wurtzite GaN (P63mc), Pt on Ga's site, charge +2, spin 1/2, about Cs symmetry, nucleus: Ga with 4 N at 1.93 to 2.02 Å, 3.27 Å from the atom with the most spin, mean of 2 alike by r2SCAN on HSE06 geometries (remark: the isotropic part lacks core polarization; in a test radical the isotropic part was over 25% off the all-electron value) => ⁶⁹Ga isotropic hyperfine coupling 16.3 MHz, b(⁶⁹Ga) (axial hf term, A∥ = a + 2b) 2.83 MHz
GaP, Au_Ga, charge +1, spin 3/2, about Td symmetry, nucleus: Ga with 4 P at 2.35 to 2.37 Å, 3.85 Å from the atom with the most spin, mean of 12 alike by DD-PBE0 on HSE06 geometries (remark: the ground state is unsure; the isotropic part lacks core polarization) => ⁶⁹Ga isotropic hyperfine coupling -5.81 MHz, b(⁶⁹Ga) (axial hf term, A∥ = a + 2b) 1.76 MHz
β-Ga2O3 (C2/m), S on O's site next to a vacancy of Ga, charge 0, spin 1/2, on the Ga site with 4 O at a mean 1.84 Å and the O site with 3 Ga at a mean 1.87 Å, about C1 symmetry, nucleus: Ga with 6 O at 1.92 to 2.13 Å, 3.63 Å from the atom with the most spin by DD-PBE0 on HSE06 geometries (remark: a lower, rearranged state exists; the isotropic part lacks core polarization) => ⁶⁹Ga isotropic hyperfine coupling -20.8 MHz, b(⁶⁹Ga) (axial hf term, A∥ = a + 2b) 0.85 MHz